Computed values

Task: estimate the r²SCAN+rVV10 result for Ti2ZnBr4 (space group C2/m).
Answer: E_f -1.10 eV per atom

Q: What does DFT (PBEsol) give for PtSn4 (space group P3121)?
A: The E_f is -0.30 eV per atom.

Q: What does r²SCAN+D4 give for C9H11ClN2O (space group P-1, no. 2) (under 2 GPa pressure) (remark: doubtful)?
A: The hole eff. mass (directional harmonic avg.) is 1.668 mₑ.

Task: estimate the DFT (r2SCAN) result for Pt4MgGa5 (space group Cm, no. 8) (uniaxial strain ε = +2% along [001]).
Answer: longest Pt bond length in the first coordination shell 3.104 Å and strain averaged over the two transverse directions -0.684 %

Task: estimate the HSE06+D3 result for cinnabar (mercury sulfide) (space group P3_221, no. 154).
Answer: c 9.620 Å, density ρ 7.595 g/cm^3, average nearest-neighbor distance 2.366 Å, minimum first-shell coordination distance d_min of S 2.366 Å and longest S bond length in the first coordination shell 2.366 Å
In experiments on HgS (P3221), a = 4.146, c = 9.497 Å (cinnabar) and the density is 8.1 g/cm³ (alpha, 298 K).

Q: What does DFT (PBEsol) give for PtAu (space group R-3m, no. 166)?
A: The volume per atom is 16.1 Å3/atom.

Q: What does rMS-RPBEl give for FeCo2Ni (space group I-4m2, no. 119)?
A: The electronic DOS in a window of about ±0.2 eV centered on the Fermi energy is 0.711 states/eV per atom, the mean magnitude of the group velocity on the Fermi surface is 3.882 10⁵ m/s, the degree of spin polarisation around E_F is -58.94 % and the largest atomic spin magnetic moment is 2.731 μ_B.

Q: What does DFT (PBEsol) give for La3Mg4Sc (space group P4/mmm, no. 123)?
A: The density ρ is 4.155 g/cm^3, the average nearest-neighbor distance is 3.278 Å, the a-axis length is 3.790 Å and the mean distance d_avg of the 8 nearest atoms from the Sc site is 3.131 Å.